DFT results

r2SCAN meta-GGA gives Li4Ag4Se3S in Cm a hole mass (harmonic mean over directions) of 0.335 m_e, a highest zone-centre vibration of the computed cell of 393.7 cm⁻¹ and an energy of mixing from LiAgS and LiAgSe in the Pmn21 structure of 1.460 meV/atom.

HSE06 hybrid DFT gives ordered BeZn<sub>1.5</sub>Cd<sub>0.5</sub>S<sub>2</sub>Te in P1 a hole mass (harmonic mean over directions) of 0.478 m_e, a shear modulus (Hill average) of 32.74 GPa, a Young's modulus (Hill average) of 84.14 GPa, a highest zone-centre vibration of the computed cell of 549.4 cm⁻¹, a Poisson's ratio (Hill average) of 0.285 and a longitudinal speed of sound in a polycrystal of 4.865 km/s.

DFT-LDA gives lithium triniobate (LiNb<sub>3</sub>O<sub>8</sub>) in C2/c a hole mass (harmonic mean over directions) of 1.927 m_e.

GLLB-SC gives SnSi<sub>5</sub> in Cmc2<sub>1</sub> a hole mass (harmonic mean over directions) of 0.308 m_e.

r2SCAN meta-GGA predicts that NaLa2TaS3O3 in Pc (remark: doubtful) has a hole mass (harmonic mean over directions) of 2.620 m_e.

DFT (PBEsol) gives Cs<sub>3</sub>PS<sub>4</sub> in I-43m a hole mass (harmonic mean over directions) of 2.108 m_e.

PBEsol+D3(BJ) predicts that AlGa<sub>2</sub>P<sub>2</sub>As in P3m1 has a hole mass (harmonic mean over directions) of 0.234 m_e, a shear modulus (Hill average) of 46.32 GPa, a Young's modulus (Hill average) of 117.9 GPa, an elastic constant C11 of 157.0 GPa and an elastic constant C12 of 55.54 GPa.

r2SCAN meta-GGA gives Hg<sub>4</sub>CdMg<sub>2</sub>S<sub>7</sub> in R3m a hole mass (harmonic mean over directions) of 0.265 m_e.